First-principles data

NbWMo₂ (Pm, no. 6), under biaxial strain of -2% in the (001) plane / DFT-PBEsol / volume 15.6 Å³ per atom
Mo₃TaS₆Se₂ (P3m1, no. 156), under biaxial strain of -4.5% in the (0001) plane / GFN1-xTB (tight binding) (remark: doubtful: it relaxed to a cell whose proportions differ from the given one's by over 8%) / density of states within about 0.4 eV of the Fermi level 0.224 states/eV per atom / energy relative to the unstrained cell 45.00 meV/atom / mean in-plane stress, positive in tension -9.650 GPa